Relaxed structures from a DFT study of a Si vacancy near the interface of HfO2 on Si(001)

They can include metastable forms and reference structures, such as a clean host or a free molecule. Learned potentials proposed many of the starting structures, and made any amorphous part.

A periodic cell (H4Hf39O90Si103, charge -4), relaxed in HSE06:
236
Lattice="10.8885 0 0 0 10.8885 0 -0.3885 -0.5417 31.6355" pbc="T T T"
O 1.258 9.203 0.251
Si 5.275 10.615 0.336
O 1.185 4.054 0.385
Si 0.019 10.258 0.497
Si 2.433 3.01 0.577
Si -0.002 5.125 0.724
Si 7.479 3.09 0.808
Si 5.956 4.967 0.763
Si 2.368 8.124 0.771
Si 1.216 1.178 1.673
Si 9.155 9.076 1.736
Si 6.537 1.193 1.808
Si 7.029 6.882 1.797
Si 4.058 4.045 1.942
Si 3.95 9.408 1.9
Si 9.328 3.938 1.984
Si 1.159 6.644 2.074
Si 5.402 7.999 3.143
Si 8.025 10.687 3.071
Si 10.761 2.492 3.159
Si 2.548 10.795 3.191
Si 5.251 2.539 3.274
Si 2.641 5.326 3.311
Si 8.031 5.383 3.313
Si 10.635 8.06 3.28
Si 9.353 1.164 4.504
Si 1.223 3.903 4.549
Si 6.672 9.409 4.532
Si 3.891 1.213 4.624
Si 6.66 3.941 4.583
Si 3.999 6.728 4.587
Si 1.185 9.41 4.562
Si 9.399 6.671 4.692
Si 8.036 2.559 5.898
Si 5.301 5.313 5.942
Si 10.786 5.282 5.949
Si 2.579 8.057 5.912
Si 8.003 8.065 5.948
Si 5.306 10.738 5.919
Si 10.707 10.751 5.924
Si 2.552 2.587 5.967
Si 1.173 1.228 7.296
Si 6.661 1.22 7.288
Si 9.392 3.931 7.272
Si 3.926 3.962 7.314
Si 1.243 6.668 7.303
Si 6.654 6.69 7.295
Si 3.937 9.398 7.286
Si 9.366 9.403 7.322
Si 2.565 -0.126 8.615
Si 5.301 2.589 8.648
Si 8.042 5.322 8.606
Si 5.279 8.036 8.649
Si 8.002 -0.126 8.682
Si 10.729 2.597 8.658
Si 2.581 5.32 8.691
Si 10.742 8.025 8.651
Si 3.905 1.225 9.994
Si 9.375 1.252 10.019
Si 1.194 3.952 10.036
Si 6.676 3.991 9.965
Si 3.954 6.683 10.04
Si 9.378 6.657 10.01
Si 1.224 9.408 9.984
Si 6.616 9.396 10.026
Si -0.118 -0.104 11.326
Si 8.027 2.66 11.33
Si 7.972 7.996 11.341
Si 2.577 8.063 11.348
Si 5.239 -0.124 11.367
Si 2.558 2.573 11.374
Si 5.326 5.302 11.361
Si 10.736 5.323 11.392
Si 6.595 1.341 12.614
Si 9.368 9.409 12.582
Si 3.954 3.931 12.694
Si 1.252 6.692 12.705
Si 1.206 1.227 12.779
Si 9.373 3.969 12.775
Si 6.641 6.643 12.783
Si 3.886 9.404 12.776
Si 8.008 -0.033 13.788
Si 10.714 8.078 13.933
Si 2.652 5.324 14.024
Si -0.122 2.629 14.137
Si 5.277 2.601 14.098
Si 5.24 8.007 14.101
Si 2.54 -0.124 14.184
Si 8.009 5.294 14.169
Si 6.689 9.528 15.127
Si 9.267 1.219 15.303
Si 1.312 4.024 15.447
Si 9.488 6.696 15.36
Si 1.098 9.354 15.444
Si 3.969 1.216 15.539
Si 6.593 3.949 15.551
Si 3.919 6.631 15.551
Si 8.142 8.276 16.38
Si 1.995 7.522 16.596
Si 10.296 10.502 16.634
Si 5.572 -0.077 16.732
Si 7.693 2.235 16.723
Si 0.342 5.788 16.66
Si 2.888 2.891 16.816
Si 5.112 5.122 17.014
O 6.989 7.508 17.198
O 9.158 9.387 17.199
O 6.64 1.068 17.275
O 4.002 3.946 17.495
H 8.379 2.797 17.912
H 2.244 7.909 18.004
O 5.057 9.85 17.981
O 10.54 0.31 18.104
O 2.253 2.287 18.186
O -0.038 5.35 18.167
O 5.66 5.712 18.44
Hf 5.967 7.888 18.871
O 7.666 8.884 19.291
Hf 0.976 1.378 19.443
Hf 9.132 10.204 19.505
O 3.956 7.951 19.585
O 1.776 10.333 19.594
O 10.552 2.826 19.76
O 8.572 6.096 19.819
Hf 3.774 10.043 19.796
O 8.019 0.991 19.887
O 4.306 1.14 19.889
Hf 10.116 4.839 19.939
O 5.929 3.065 20.041
Hf 3.873 3.25 20.228
O 10.191 8.681 20.296
O 2.44 4.66 20.451
Hf 6.828 4.954 20.467
O 6.472 7.057 20.598
O 8.506 3.78 20.68
O 10.526 0.406 20.794
Hf 6.197 1.093 20.79
O 5.607 9.9 20.758
O 2.078 2.061 21.028
O 4.791 5.085 21.04
Hf 3.335 6.65 21.12
Hf 8.297 7.837 21.095
Hf 9.215 2.01 21.4
O 0.287 5.348 21.531
Hf 0.881 9.605 21.488
O 8.31 9.899 21.54
O 1.568 7.678 21.576
O 3.053 10.076 21.715
O 7.319 1.989 22.232
O 3.971 3.001 22.235
Hf 1.629 3.91 22.297
O 4.447 7.652 22.325
O -0.238 2.909 22.532
O 6.888 5.01 22.498
O 9.119 6.512 22.458
O 5.153 0.659 22.676
Hf 3.125 0.98 22.776
Hf 5.489 9.237 22.814
O 2.997 5.51 22.929
Hf 0.176 6.85 23.013
O 7.292 8.147 23.013
O 10.404 8.84 22.999
O 1.121 -0.05 23.17
Hf 4.98 4.642 23.254
O 9.257 0.864 23.397
Hf 8.664 9.823 23.601
O 2.006 2.417 23.692
Hf 7.838 6.083 24.036
Hf 0.192 1.596 24.102
O 0.843 5.122 24.068
O 6.786 10.439 24.092
Hf 6.77 1.573 24.16
O 1.658 7.808 24.348
O 5.9 3.317 24.389
O 5.747 6.13 24.485
O 3.199 -0.038 24.562
O 4.815 8.837 24.719
O 9.94 6.721 24.848
Hf 2.587 6.076 25.004
O 3.713 4.396 25.122
O 8.508 4.538 25.279
Hf 1.568 9.661 25.274
O 0.192 2.961 25.547
O 8.853 9.717 25.634
O 5.169 1.417 25.721
O 7.648 7.272 25.689
O 0.666 0.506 25.78
O 7.942 1.597 25.813
Hf 10.518 4.917 25.819
Hf 5.675 7.483 26.017
Hf 4.58 10.43 26.029
O 3.662 6.993 26.446
Hf 4.442 3.14 26.479
Hf 9.402 7.893 26.541
O 1.433 5.757 26.592
O 0.288 8.846 26.698
O 6.214 9.449 26.819
O 2.884 9.611 26.818
Hf 7.819 3.36 27.004
O 6.018 4.256 27.028
Hf 7.93 -0.112 27.331
O 2.479 2.805 27.295
Hf 0.467 1.926 27.387
O 9.838 3.516 27.407
O 9.898 6.12 27.524
O 9.775 0.593 27.892
O 6.027 6.937 27.886
O 4.423 0.265 28.023
O 7.091 1.742 28.117
Hf 2.547 6.807 28.215
O 8.873 8.983 28.186
O 1.367 0.314 28.597
O 4.609 2.823 28.662
O 3.821 5.337 28.699
Hf -0.153 9.812 28.73
O 7.944 4.414 28.807
Hf 2.996 10.008 28.924
O 1.516 8.549 29.016
O 0.602 3.08 29.107
Hf 10.238 4.756 29.06
Hf 6.086 5.25 29.091
O 4.092 8.295 29.073
O 6.825 -0.479 29.157
Hf 2.622 3.666 29.161
O 1.336 5.47 29.205
Hf 5.591 1.182 29.322
Hf 6.14 8.409 29.397
O 6.789 6.747 30.18
O 4.206 -0.049 30.622
O 10.159 10.118 30.6
O 2.763 2.456 30.755
O 5.301 4.492 30.802
H 7.305 2.222 30.958
O 9.884 5.116 30.967
H 2.611 6.913 31.233
O 5.846 8.968 31.331

A periodic cell (H8Hf78O180Si207, charge +2), relaxed in HSE06:
473
Lattice="10.8885 10.8885 0 -10.8885 10.8885 0 -0.3885 -0.5417 31.6355" pbc="T T T"
O 1.288 9.323 0.151
O 1.213 15.005 0.239
O 1.328 20.173 0.188
O 6.418 6.436 0.268
O 1.252 4.122 0.358
Si -3.251 8.34 0.39
Si 0.13 10.46 0.409
Si 5.288 10.522 0.376
Si -5.521 10.665 0.448
Si 0.144 21.283 0.412
Si 2.41 13.915 0.512
Si 2.468 3.047 0.59
Si 0.003 5.135 0.682
Si 2.341 8.204 0.703
Si -3.329 14.022 0.718
Si 7.442 14.003 0.715
Si 5.833 15.804 0.716
Si 0.009 16.042 0.663
Si 2.411 19.064 0.708
Si 6.686 7.915 0.995
O -2.618 19.135 1.111
Si -4.609 15.976 1.329
Si 1.248 1.26 1.715
Si -1.57 9.438 1.7
Si 6.556 12.089 1.745
Si 1.23 12.171 1.661
Si 9.347 9.345 1.808
Si -4.343 12.208 1.829
Si -1.582 3.963 1.916
Si -4.186 6.738 1.887
Si -6.948 9.455 1.899
Si 3.83 9.521 1.908
Si -1.507 14.818 1.943
Si 3.981 14.921 1.906
Si 4.103 4.155 1.955
Si 1.136 6.708 1.986
Si 1.176 17.578 1.984
Si 5.393 8.2 3.035
Si -2.874 10.835 3.109
Si 8.055 10.844 3.108
Si -0.134 2.576 3.151
Si -5.594 8.066 3.232
Si -0.262 8.119 3.209
Si -8.348 10.829 3.199
Si 2.505 10.919 3.204
Si -0.116 13.42 3.171
Si 5.238 13.444 3.216
Si -3.007 16.127 3.18
Si -2.827 5.418 3.281
Si 2.625 5.421 3.266
Si -5.674 13.475 3.301
Si 2.611 16.258 3.274
Si -0.216 18.95 3.263
Si 1.223 3.991 4.522
Si 4.048 6.784 4.496
Si -4.218 9.471 4.519
Si 1.166 9.477 4.52
Si 6.681 9.52 4.497
Si -1.511 12.123 4.545
Si 9.388 12.168 4.539
Si 1.197 14.86 4.534
Si 6.636 14.876 4.527
Si -1.661 17.601 4.524
Si -1.503 6.757 4.648
Si -7.029 12.137 4.629
Si 3.877 12.186 4.622
Si -4.249 14.787 4.634
Si 3.924 17.635 4.621
Si 1.171 20.343 4.561
Si 2.612 8.128 5.843
Si -0.221 16.233 5.849
Si 2.533 2.656 5.947
Si -0.107 5.366 5.914
Si 5.304 5.367 5.913
Si -2.896 8.125 5.939
Si 7.965 8.123 5.902
Si -5.596 10.789 5.917
Si -0.174 10.791 5.936
Si 5.29 10.817 5.902
Si 10.705 10.805 5.926
Si 8.018 13.54 5.891
Si 5.284 16.235 5.928
Si 2.532 18.989 5.934
Si -2.854 13.467 5.952
Si 2.531 13.556 5.962
Si -1.505 4.017 7.247
Si 1.263 6.741 7.248
Si 1.147 17.603 7.249
Si 1.167 1.293 7.281
Si 3.914 4.027 7.285
Si -4.25 6.741 7.267
Si 6.636 6.753 7.269
Si -6.973 9.446 7.274
Si -1.53 9.452 7.315
Si 3.928 9.465 7.256
Si 9.341 9.451 7.284
Si -4.246 12.139 7.304
Si 1.172 12.177 7.284
Si 6.649 12.185 7.266
Si -1.519 14.883 7.266
Si 3.908 14.908 7.309
Si -0.174 2.665 8.636
Si -2.861 5.389 8.595
Si -5.627 8.082 8.634
Si -0.136 8.084 8.626
Si 5.262 8.095 8.629
Si -8.334 10.824 8.607
Si 2.562 10.824 8.607
Si -5.604 13.54 8.637
Si -0.168 13.547 8.646
Si 5.285 13.537 8.645
Si -2.872 16.277 8.598
Si -0.185 18.975 8.637
Si 2.572 5.384 8.666
Si -2.892 10.8 8.687
Si 7.988 10.82 8.652
Si 2.527 16.27 8.651
Si -1.529 1.314 9.992
Si -4.224 4.049 9.955
Si 1.186 4.014 10.011
Si -6.977 6.739 10.009
Si -1.509 6.718 9.989
Si 3.938 6.744 10.024
Si -4.286 9.437 10.016
Si -9.683 9.464 9.963
Si 1.222 9.466 9.972
Si 6.602 9.456 10.002
Si -6.998 12.178 9.985
Si -1.527 12.202 10.007
Si 3.896 12.174 9.99
Si -4.23 14.937 9.959
Si 1.181 14.895 10.024
Si -1.536 17.608 10.004
Si -0.134 -0.042 11.317
Si -2.87 2.718 11.329
Si -5.592 5.363 11.349
Si -2.924 8.046 11.336
Si -8.332 8.123 11.348
Si 7.948 8.057 11.341
Si -0.126 10.844 11.324
Si -2.871 13.609 11.334
Si 2.547 2.644 11.371
Si -0.158 5.378 11.388
Si 5.307 5.365 11.365
Si 2.568 8.12 11.356
Si -5.661 10.82 11.361
Si 5.23 10.82 11.367
Si 2.549 13.527 11.377
Si -0.167 16.268 11.39
Si -1.532 9.459 12.568
Si 9.352 9.464 12.566
Si -4.311 12.287 12.608
Si 6.581 12.288 12.61
Si 3.934 4 12.703
Si 1.244 6.741 12.71
Si 3.938 14.886 12.701
Si 1.239 17.632 12.708
Si 1.194 1.295 12.767
Si -1.521 4.031 12.773
Si -4.262 6.696 12.772
Si 6.626 6.703 12.787
Si -7.011 9.461 12.769
Si 3.884 9.459 12.778
Si 1.197 12.181 12.775
Si -1.525 14.923 12.779
Si -2.903 10.902 13.785
Si 7.987 10.905 13.791
Si -0.195 8.124 13.942
Si -0.199 19.019 13.94
Si -0.122 2.699 14.148
Si 2.646 5.381 14.078
Si -5.664 8.058 14.111
Si 5.224 8.06 14.129
Si -5.621 13.561 14.117
Si -0.124 13.587 14.148
Si 5.272 13.561 14.116
Si 2.645 16.27 14.07
Si -2.893 5.347 14.181
Si -8.348 10.839 14.178
Si 2.544 10.834 14.184
Si -2.892 16.24 14.19
Si -4.218 9.574 15.132
Si 6.675 9.578 15.143
Si -1.646 1.299 15.275
Si -1.65 12.183 15.271
Si -1.428 6.752 15.387
Si -9.775 9.406 15.413
Si 1.115 9.399 15.417
Si -1.427 17.648 15.391
Si 1.302 4.075 15.501
Si -6.933 12.18 15.549
Si 3.961 12.179 15.548
Si 1.303 14.964 15.496
Si -4.297 4.009 15.581
Si -6.965 6.696 15.6
Si 3.921 6.697 15.613
Si -4.3 14.897 15.583
Si -2.78 8.336 16.418
Si 8.118 8.345 16.43
Si -0.572 10.583 16.549
Si 1.98 7.591 16.632
Si 10.323 10.593 16.557
Si 1.988 18.486 16.62
Si 0.32 5.847 16.699
Si -5.341 10.863 16.731
Si 5.556 10.872 16.739
Si -3.209 13.161 16.746
Si 7.686 13.17 16.75
Si 0.329 16.744 16.689
Si 2.91 2.962 16.883
Si 2.91 13.847 16.873
Si 5.144 5.194 17.098
Si 5.141 16.081 17.089
O -1.723 9.478 17.196
O 9.175 9.488 17.208
O -3.906 7.65 17.327
O -4.252 11.981 17.296
O 6.645 11.99 17.303
O 6.997 7.669 17.352
O 4.033 4.009 17.573
O 4.032 14.894 17.562
H -2.501 2.819 17.941
H -2.507 13.699 17.936
O -0.306 0.43 18.019
H 2.186 8.014 18.035
O -5.89 9.902 17.964
O 5.01 9.917 17.977
O -0.315 11.305 18.012
H 2.198 18.909 18.023
O -0.048 5.41 18.211
O -0.043 16.314 18.201
O 2.342 2.342 18.288
O 2.338 13.218 18.271
O -5.171 5.757 18.518
O 5.732 5.761 18.522
Hf -4.925 8.008 19.011
Hf 5.974 8.033 19.029
Hf -1.69 10.247 19.3
Hf 9.213 10.259 19.311
O -3.193 8.989 19.408
O 7.704 9.013 19.436
Hf 0.973 12.305 19.438
Hf 0.981 1.417 19.456
O 1.668 10.327 19.542
O -6.99 7.923 19.583
O 3.908 7.94 19.579
O -9.226 10.326 19.552
Hf -7.218 10.025 19.706
Hf 3.675 10.04 19.714
O -0.328 2.855 19.808
O -0.333 13.75 19.78
O -2.322 6.16 19.87
O -2.83 11.803 19.893
O 8.07 11.802 19.928
O -6.588 11.986 19.943
Hf -0.783 15.773 19.949
O -2.312 17.072 19.878
Hf -0.785 4.873 19.966
O 4.308 11.993 19.964
O -4.948 13.933 20.053
O 5.955 13.924 20.074
Hf -6.98 14.095 20.183
Hf 3.915 14.099 20.195
O -0.803 8.779 20.319
O -0.798 19.674 20.332
Hf -4.071 15.882 20.443
O 2.47 4.606 20.492
Hf -4.072 4.978 20.461
O 2.465 15.495 20.483
O -5.415 9.776 20.634
O 5.481 9.783 20.649
O -2.405 14.692 20.624
O -2.395 3.793 20.667
O -4.39 7.141 20.733
O 6.509 7.156 20.748
O -0.41 0.409 20.788
O -0.42 11.296 20.767
Hf -4.672 11.842 20.77
Hf 6.227 11.849 20.803
O 4.801 5.109 21.05
O 2.076 2.018 21.067
Hf 3.314 6.67 21.129
O 2.062 12.908 21.051
O 4.797 15.983 21.06
Hf 3.323 17.547 21.141
Hf -2.533 7.866 21.169
Hf -2.52 18.766 21.187
Hf -1.681 2.038 21.402
Hf -1.697 12.932 21.357
Hf -10.049 9.619 21.488
Hf 0.833 9.617 21.468
O 0.32 16.207 21.541
O 0.328 5.293 21.558
O 1.496 7.682 21.572
O -7.961 10.104 21.635
O 2.923 10.112 21.637
O 1.498 18.572 21.593
O -3.266 9.899 21.887
O 7.609 9.901 21.94
O 7.317 12.845 22.237
O -3.595 12.876 22.191
O -6.867 13.833 22.238
O 4.006 13.821 22.233
Hf 1.664 3.85 22.295
O -6.477 7.703 22.336
O 4.412 7.712 22.327
Hf 1.642 14.742 22.268
O -1.758 6.385 22.436
O -4.006 4.957 22.517
O -0.248 13.76 22.543
O -4.001 15.858 22.511
O -1.77 17.279 22.453
O -0.224 2.85 22.593
O -5.659 11.417 22.641
Hf -5.192 9.146 22.742
Hf 5.687 9.154 22.749
O 5.223 11.414 22.666
Hf -7.703 11.79 22.726
Hf 3.175 11.81 22.719
O 3.012 5.525 22.917
O -0.693 8.771 22.877
O 3.01 16.371 22.933
O -0.721 19.665 22.883
Hf 0.15 6.796 22.998
Hf 0.141 17.697 23.006
O -3.486 7.981 23.247
Hf -5.913 15.494 23.174
Hf 4.984 15.46 23.221
O 7.389 7.985 23.301
O -9.826 10.689 23.282
O 1.048 10.696 23.261
O -1.68 11.696 23.396
O 9.231 11.671 23.462
O 2.049 2.286 23.692
Hf -2.277 9.791 23.706
O 2.015 13.193 23.67
Hf 8.603 9.778 23.752
Hf -3.052 6.026 24.03
Hf -3.068 16.932 24.042
Hf 0.219 1.524 24.122
O 0.882 5.095 24.092
Hf -4.133 12.418 24.087
Hf 0.181 12.434 24.071
Hf 6.756 12.395 24.14
O 0.839 15.99 24.076
O 1.632 7.779 24.349
O -4.21 10.41 24.399
O 5.88 14.129 24.427
O 1.616 18.665 24.355
O -5.154 6.008 24.537
O 5.728 6.008 24.539
O 6.618 10.374 24.458
O -7.584 10.646 24.475
O 3.289 10.663 24.474
O -4.993 14.188 24.474
O -5.897 8.626 24.766
O 4.952 8.565 24.79
O -0.951 6.671 24.853
O -0.987 17.584 24.871
O 3.609 4.311 24.96
Hf 2.596 6.086 24.977
Hf 2.591 16.933 24.951
O 3.646 15.199 25.079
Hf 1.586 9.648 25.218
O -2.318 4.436 25.265
Hf -9.222 9.623 25.267
O -2.377 15.345 25.278
O 0.207 13.81 25.538
O 0.341 2.907 25.604
O -5.771 12.217 25.552
O -2.081 9.643 25.705
O 5.126 12.226 25.666
Hf -0.332 4.849 25.806
O -3.237 7.075 25.837
O 8.782 9.625 25.766
O -10.137 11.334 25.824
O 0.704 11.37 25.78
O 7.969 12.42 25.821
O -2.92 12.465 25.764
Hf -0.381 15.752 25.788
Hf -6.118 10.292 25.896
Hf 4.729 10.288 25.878
O -3.254 17.915 25.944
Hf -5.206 7.283 26.101
Hf 5.667 7.266 26.106
Hf -6.474 13.962 26.167
Hf 4.405 13.944 26.358
O -7.231 6.882 26.486
O 1.449 5.748 26.598
O 3.743 6.738 26.582
Hf -1.479 7.802 26.553
O 1.413 16.593 26.569
Hf -1.48 18.69 26.621
O 0.274 8.826 26.674
O 2.971 9.534 26.746
O 0.346 19.644 26.734
O -7.821 9.565 26.8
Hf -3.04 3.303 26.901
O -4.909 4.174 26.924
Hf -3.068 14.189 26.891
O 6.062 9.133 27.128
O -4.661 9.254 27.064
O -5.038 15.07 27.081
Hf -2.926 10.777 27.29
Hf 0.455 12.754 27.338
O 2.531 13.594 27.324
Hf 0.531 1.853 27.404
O 2.785 2.821 27.442
O -1.062 3.411 27.402
Hf 8.084 10.772 27.404
O -1.119 14.301 27.397
O -0.966 6.036 27.532
O -0.973 16.909 27.556
O -1.119 11.428 27.849
O -1.018 0.564 27.899
O 4.502 11.132 27.981
O -6.38 11.326 28.013
O -3.847 12.608 28.006
O -4.742 6.747 28.112
O 7.135 12.574 28.108
Hf 2.391 17.575 28.134
O -2.039 8.909 28.212
Hf 2.465 6.737 28.253
O 8.986 8.966 28.251
O 6.285 6.79 28.479
O 1.355 11.152 28.536
O -9.406 11.154 28.561
O 3.722 16.157 28.641
Hf -0.178 9.756 28.694
Hf 2.962 9.994 28.734
Hf 0.009 20.629 28.698
O -3.031 4.342 28.76
Hf -7.701 9.979 28.841
O 4.748 13.809 28.771
O -3.037 15.218 28.81
Hf -4.994 4.904 28.891
Hf -0.715 4.678 29.033
O 3.814 5.347 28.986
O 4.027 8.252 29.007
O -9.197 8.494 28.999
O 1.5 8.502 28.96
Hf -4.963 15.716 28.981
O 0.636 3.041 29.078
Hf 5.951 8.602 29.127
O 0.578 13.885 29.075
Hf 2.564 14.489 29.145
Hf -0.7 15.536 29.055
O 1.3 5.405 29.237
O -6.478 8.45 29.198
Hf -4.485 8.493 29.188
O 6.926 10.392 29.228
O -3.905 10.459 29.237
O 1.267 16.263 29.207
Hf 2.595 3.66 29.267
Hf 5.644 12.05 29.288
Hf -5.196 12.055 29.383
O -5.862 13.979 29.54
O -3.394 7.337 30.494
O 10.244 10.202 30.532
O -0.712 10.262 30.538
O 4.45 10.586 30.532
O -6.463 10.797 30.667
O 2.792 13.237 30.717
O -5.524 4.816 30.797
O -8.151 13.236 30.764
O -1.051 5.075 30.932
H -3.523 13.175 30.88
H 7.274 13.171 30.861
O -1.096 15.998 30.936
H 2.653 7.02 31.19
H 2.672 17.855 31.182
O 5.783 8.555 31.496
O -4.799 8.977 31.588
